Simulation summary

When the Si-Cl cleavage reaction between the HF2⁻ anion and halogen-etched silicon in aqueous media (cluster model: Si(SiH3)3-Cl) (no extra explicit waters, [etchant] = 1 mol/L, by an associative mechanism) is calculated with LC-ωPBE-D3(BJ)/SMD//B3LYP-D4 (remark: this method missed its lab check; no saddle was found, so a constrained structure stands in for it; in ωB97M-V/SMD it lies below a neighboring minimum, so is no barrier from that side; with so few waters the separated reactants lie too high, so the etchant seems too reactive), the Gibbs energy of the first transition state relative to the separated reactants (Si-F forms and H transfer, 25 °C) is 30.0 kJ/mol. When a Cl atom (in ClOV; bonded to V) of the adsorbed product of the step O-H* + O-VOCl2* → (O)2VOCl* + HCl (earlier: VOCl3 binds at O-H and loses Cl as HCl) on amorphous SiO2 with 4.1 OH per nm² (coverage 0.69 per nm²) is calculated with r2SCAN+rVV10 (remark: one small patch, and a learned potential made the glass; the surface is metastable, as it has a lower form; the product may have lower forms), the bond length Cl-V is 2.14 Å and the height above the adsorbate-free surface's top heavy atom is 2.4 Å. We ran LAK on r2SCAN geometries on a Ga atom (neighbours O at 1.79, 1.84, 1.86 and 1.92 Å; nearest metal Ga at 2.86 Å; 3.55 Å from the defect) at an O vacancy (charge +2; the missing O was bonded to 3 Ga; nearest metals Ga at 2.0 Å, Ga at 2.5 Å, Ga at 3.1 Å, Ga at 3.5 Å and Ga at 3.5 Å) in amorphous Ga-Zn oxide (Ga:Zn = 2:1) (remark: such values missed their lab check; a learned potential made the glass; the sign means little, as η is near 1) and found that its quadrupole coupling C_Q of ⁷¹Ga is -21.0 MHz and its field-gradient asymmetry η is 0.95. We ran PBEsol on HSE06 geometries on silicon on the nitrogen site complexed with hafnium replacing silicon in beta-silicon nitride (0 charge state, spin-1/2, at the N site with 3 Si neighbors at an average distance of 1.74 Å, near-C1 symmetry) and found that its net spin on all the Hf atoms is 0.18 electrons, its net spin on all the N atoms is 0.26 electrons and its net spin on all the Si atoms is 0.55 electrons.